DFT results

An ordered alloy with Bi on 1 of 16 W sites in W (space group Im3̄m, no. 229) (charge-neutral W₁₅Bi cell with Pm-3m symmetry, uniaxial tensile loading along [100], all other stress components relaxed to zero) was studied in RPBE, where its true axial stress σt under 15% tensile strain equals 19.2 GPa and its true axial stress σt under 17.5% tensile strain equals 18.7 GPa.